We ran rMS-RPBEl on neutral Laᵢ in La₂BiTe (space group I4₁/amd) (32-atom host supercell) and found that its density of electronic states g(E) within roughly 0.4 eV on either side of the Fermi level is 0.586 states/eV per atom.
When NiPS (space group Pca2₁) is calculated with LDA, the density of electronic states g(E) within roughly 0.4 eV on either side of the Fermi level is 0.576 states/eV per atom.